At the r²SCAN level, a neutral S-on-P antisite defect in RbPS$_{3}$ [Immm, no. 71] (40-atom supercell, referenced to the pure elements) shows a defect formation energy of 2.89 eV.